Calculated properties

Calculations on tetragonal TbMnSb2 [P4/nmm, #129] with PBEsol yield a lattice constant a of 4.247 Å, a lattice constant c of 9.899 Å, a density of 8.507 g/cm³, a mean distance to the nearest neighbour of 2.869 Å, a shortest distance from Mn to its first shell of neighbours of 2.661 Å and a longest distance from Mn to its first shell of neighbours of 3.327 Å.